First-principles data

crystal; space group; method; result
orthorhombic CdAsP; Pna21; DFT-HSE06; "Young's modulus 71.3 GPa; shear modulus 28 GPa; bulk modulus 55 GPa"
Sr2CdAs2; Cmc21; DFT-HSE06; "Young's modulus 65.7 GPa; shear modulus 26 GPa; bulk modulus 42 GPa; universal index of elastic anisotropy 0.39"